Calculated properties

Formula  Symmetry  Theory  Remark  Heat of formation [eV atom⁻¹]
Cd4S3Se  Cm, no. 8  LDA  doubtful: it includes the strain energy of another functional's geometry  -0.6